Calculated properties

Calculations on Ge2 S3 Te1 (space group Ima2) with DFT-PBE yield a density of states within about 0.4 eV of the Fermi energy of 0.334 states/eV per atom. Calculations on Al1 As8 Ga6 In1 (space group I-42m) (+0.5% [100] uniaxial strain) with DFT (LDA) yield an average volume per atom of 22.8 Å3/atom. With DFT-PBE, we obtain for S1 Se2 Te1 Zn4 (space group I-4) an average volume per atom of 24.1 Å3/atom. Calculations on Ge3 Ta5 (space group I4/mcm) (-0.5% isotropic strain within the (001) plane) with DFT-PBE yield a density of states within about 0.4 eV of the Fermi energy of 0.383 states/eV per atom, a total energy per atom referenced to zero strain of 1.028 meV atom⁻¹ and a mean in-plane stress (negative in compression) of -1.884 GPa. Calculations on scandium oxide (Sc2O3) (space group R-3c) (2 GPa) with DFT-PBE yield a me* of 1.65 m₀. With DFT-PBEsol, we obtain for Al1 Ga1 In2 O6 (space group P-6m2) (under biaxial strain of +2% in the (11-20) plane, other dimensions fixed) a static dielectric constant of 12.6. Calculations on Mo4 Nb1 P6 Ta1 (space group Cm) with PET-OMAD-S (machine-learned potential) yield an average volume per atom of 14.5 Å3/atom. Calculations on Fe1 Ir2 Sn1 (space group Fm-3m) with DFT (LDA) yield a magnetic moment per atom of 0.88 μB per atom. Calculations on CuPt-ordered InGaSb2 (space group R3m) with SevenNet-0 (machine-learned potential) yield an average volume per atom of 33.3 Å3/atom. With DFT-PBE, we obtain for As6 Ga7 P1 (space group R3m) a calculated band gap of 0.29 eV. Calculations on Ge2 Si3 (space group C2/m) (-1% isotropic strain within the (001) plane) with DFT-PBEsol yield a me* of 0.26 m₀. With WC, we obtain for Al1 Co2 Fe1 (space group Fm-3m) (in the unit cell of Co2FeSi) a calculated band gap of 0.00 eV. Calculations on C6 Nb1 Ta3 Ti2 (space group C2) with optB88-vdW yield a density of states within about 0.4 eV of the Fermi energy of 0.320 states/eV per atom. Calculations on epsilon-FeSi (space group P213) (+0.8% uniaxial strain along [111]) with DFT-PBEsol yield a lowest zone-center optical phonon frequency (negative if imaginary) of 211.4 1/cm. Calculations on C6 Ti5 V1 (space group C2/m) with DFT-PBEsol yield a formation energy from the elements of -0.84 eV/atom. Calculations on Ca3 Se1 Si1 (space group Imma) (under biaxial strain of -3% in the (001) plane, other dimensions fixed) with DFT-r2SCAN yield an average nearest-neighbor distance of 2.802 Å, a d_min(Si–first shell) of 2.881 Å and a longest Si bond length in the first coordination shell of 2.992 Å. Calculations on Ge1 Sc2 Se2 Te2 (space group P1) with DFT-PBE (remark: doubtful: it includes the strain energy of another functional's geometry) yield a formation energy from the elements of -0.94 eV/atom. With DFT-PBEsol, we obtain for Mo1 Ru1 (space group P-6m2) (+2% [11-20] uniaxial strain) a length of lattice vector c of 4.386 Å, a mass per unit volume of 11.36 g cm⁻³, an average nearest-neighbor distance of 2.707 Å, a d_min(Mo–first shell) of 2.707 Å, a longest Mo bond length in the first coordination shell of 2.795 Å and an avg. transverse strain εT of -0.656 %. Calculations on Mn1 O1 S1 Zn1 (space group P3m1) with SevenNet-l3i5 (machine-learned potential) yield an elastic stiffness constant C44 of 12.31 GPa, a VRH Poisson's ratio of 0.389, a longitudinal sound speed in the polycrystalline material of 4.952 km s⁻¹, an aggregate shear-wave velocity VS of 2.110 km s⁻¹ and an elastic-constant Debye temperature TD of 276.0 K. With DFT-PBE, we obtain for Co1 Ni4 Pd5 (space group P-6m2) (remark: doubtful: the run may have ended in a false, metastable or unconverged electronic or spin state) a magnetic moment per atom of 0.19 μB per atom. With PET-OMAD-S (machine-learned potential), we obtain for a free-standing 2D crystal of S5 Se3 Sn4 (uniaxial strain εyy = -1%, y in-plane and ⊥ shortest lattice vector) a total energy per atom referenced to zero strain of 0.757 meV atom⁻¹ and an in-plane uniaxial stress (+ tensile, − compressive) of -0.615 N/m. With DFT-PBE, we obtain for a free-standing 2D crystal of Mo2 Nb1 Se8 Ta1 (uniaxial strain εyy = +1.5%, y in-plane and ⊥ shortest lattice vector) a transverse in-plane strain ε_trans of -0.318 %. Calculations on Cd3 Mg1 O8 Zn4 (space group P3m1) with MACE-MPA-0 (machine-learned potential) yield an average volume per atom of 14.0 Å3/atom. Calculations on Ge7 Si4 Sn1 (space group Cm) with DFT-r2SCAN yield a calculated lowest direct bandgap of 0.267 eV.